r2SCAN predicts that a La3N2S(11-20) slab [P-3m1] (3.8 Å thick film) has a ⟨d_NN⟩ of 2.351 angstrom, an extent of the slab's atomic coordinates along the surface normal of 2.139 angstrom and a shortest interatomic contact of 2.222 angstrom.

PET-OMat-S (machine-learned potential) gives a neutral Cs vacancy in Cs2Pd2CoS4 [Fmmm] (36-atom cell, from the pure elements) an energy of formation of 2.1 eV.

SevenNet-0 (machine-learned potential) gives CaY4Rh5 intermetallic [P4/mmm] an elastic stiffness c44 of 28.51 GPa, a Poisson's ratio (Voigt–Reuss–Hill average) of 0.350, a longitudinal sound velocity v_l (polycrystalline) of 4.115 km s⁻¹, a transverse wave speed c_T in a polycrystalline solid of 1.978 km s⁻¹ and a Debye temperature from elastic constants of 242.2 K.

HSE06 gives Nb4AlC3 MAX phase a N(E) within ~0.4 eV of E_F of 0.246 states/eV per atom.

r2SCAN gives Sn_Ti in scandium titanium indium oxide Sc2TiInO [P4/mmm] (1 out of 6) a cell length a of 4.401 angstrom, a c lattice constant of 4.461 angstrom, a ⟨d⟩ from the doped site to its 2 NNs of 2.869 angstrom and a relative change in mean atomic volume of 3.345 %.

optB86b-vdW predicts that F_i^{0} in strontium ruthenium iridium oxide SrRuIrO6 [P312] (27 atoms per supercell) (remark: doubtful: the moment doesn't fit the electron count, so bands are partly filled on this k-mesh) has a computed electronic gap between occupied and empty levels of 0.000 eV.

HSE06 gives the (11-20) facet of cesium tin mercury bromide Cs2SnHgBr6 [R-3] (12.0 Å thick film) an ionization potential (IP) of 6.0 eV.

WC predicts that Ba substituting for Sr in Sr2TiPd3As4 [P-4m2] (10% Ba) has a N(E) within ~0.4 eV of E_F of 0.471 states/eV per atom.

MS2 predicts that a nanosheet of hafnium telluride HfTe2 [R-3m] (layer count 3) (remark: doubtful) has a workfunction of 4.9 eV.

r2SCAN+SOC predicts that Ge5Si3C6 [Cm] has a N(E) within ~0.4 eV of E_F of 0.101 states/eV per atom.

MS0 predicts that a neutral As vacancy (site 3 of 5) in Ga2Al6As5Sb3 [Cm] (32-atom cell, from the pure elements) (remark: doubtful: it includes the strain energy of another functional's geometry) has an energy of formation of 4.0 eV.

LDA predicts that H_i^{0} in thallium manganese vanadium bromide TlMnVBr6 [P312] (27 atoms per supercell) has a N(E) within ~0.4 eV of E_F of 0.429 states/eV per atom, a degree of spin polarisation around E_F of 99.81 %, a net μ_spin per cell of 22 Bohr magnetons and a largest single-site spin moment (m_max) of 4.325 Bohr magnetons.

PBEsol predicts that a neutral Ge-on-P antisite in YFe2GeP [I4mm] (25-atom cell, from the pure elements) has an energy of formation of 1.7 eV.

HSE12 gives the scandium bismuth iron oxide ScBiFe2O6 [R3] a largest single-site spin moment (m_max) of 4.059 Bohr magnetons.

r2SCAN predicts that S_O in strontium titanium chromium oxide Sr2TiCrO6 [Fm-3m] (1 out of 24) has a ⟨d⟩ from the doped site to its 2 NNs of 2.235 angstrom and a relative change in mean atomic volume of 4.772 %.

optB88-vdW gives the (10-11) surface of Sr2P [R-3m] (11.2 Å film) a workfunction of 2.5 eV.

r2SCAN+SOC predicts that the (111) facet of scandium indium nitride Sc6In2N [Fm-3m] (20.6 Å thick film) (remark: doubtful: it includes the strain energy of another functional's geometry) has a surface energy γ of 1.3 J/m².

r2SCAN predicts that As_Sn in Sc3RuCo2Sn3 intermetallic [P-62m] (1 out of 9) has a substitutional energy of -0.9 eV.

r2SCAN gives Cl_Br (2-fold site) in thallium lead bromide TlPbBr3 [Cmcm] (1 out of 18) a computed widest band gap in the vicinity of the Fermi level of 2.858 eV and a computed electronic gap between occupied and empty levels of 2.858 eV.

r2SCAN+D3(BJ) gives V_P^{0} in GaBNP [Pmc2_1] (32 atoms per supercell, pure elements as reference) (remark: doubtful: it includes the strain energy of another functional's geometry) an energy of formation of 3.2 eV.

HSE12s predicts that the (100) facet of FeIr2 intermetallic [C2/m] (9.3 Å thick film) (remark: not the ground state) has a net magnetization of 1.6 μB per atom.

PBEsol predicts that HfZrPt2AlBi [I-4] has an electron effective mass m* of 0.67 m_0.

LDA gives the (110) facet of ZrTiCu intermetallic [I4mm] (8.6 Å thick film) a workfunction of 4.1 eV.

r2SCAN+SOC gives the (001) surface of Ti2W2C3 [C2/m] (15.4 Å film) a N(E) within ~0.2 eV of E_F of 0.401 states/eV per atom.

r2SCAN predicts that V_Cs^{0} in cesium magnesium cadmium arsenide CsMg2Cd2As3 [P4mm] (32 atoms per supercell) has a mean radial displacement of the defect's first coordination shell (positive outward) of -0.007 angstrom and a maximum change in position of a host atom of 0.103 angstrom.

LDA gives Si_Sb in tetradymite-type Sb2SeTe2 [R-3m] (1 out of 14) (remark: doubtful: it includes the strain energy of another functional's geometry) a substitutional energy of 0.8 eV.

HSE06 gives Ba_i^{0} in Ba2Ag3ZnAl4 intermetallic [P-4m2] (30 atoms per supercell, pure elements as reference) (remark: doubtful: it includes the strain energy of another functional's geometry) an energy of formation of 2.2 eV.

HSEsol gives CdZnO2 [Cmc21] a computed direct band gap of 1.272 eV.

PBEsol predicts that Ba4Sr4Ca5 [I4/m] has a compression modulus of 13 GPa.

PBEsol gives a slab cut parallel to the (010) plane of Mn5Fe intermetallic (thickness: approx. 11 Å) (remark: doubtful) a net magnetization of 0.5 μB per atom.

MACE-MPA-0 (machine-learned potential) gives the nickel zinc germanide Ni12ZnGe3 [Im-3m] a compression modulus of 178 GPa.

r2SCAN-L gives a neutral Rb-on-Ag antisite in FrRb2Ag3Sb2 [R-3m] (32-atom cell) (remark: doubtful: the cell, or its vacuum, may be too small for this result) a computed widest band gap in the vicinity of the Fermi level of 0.421 eV and a computed electronic gap between occupied and empty levels of 0.421 eV.